Simulation summary

PBEsol+D3(BJ) run on Mg₂Zn₃S₂SeTe₂ in #8 finished: mixing energy relative to Zn₅S₂SeTe₂ and Mg₅S₂SeTe₂ in the Cm structure = 18.80 meV atom⁻¹